First-principles data

r2SCAN meta-GGA gives HfMgLaSrO₅F(101̄) [P2₁, #4] a specific surface energy of 1.24 J/m².
r2SCAN meta-GGA predicts that CrBa₃O₅ [P4/mmm, #123] has an elastic shear modulus of 51 GPa and a modulus of elasticity in tension of 131 GPa.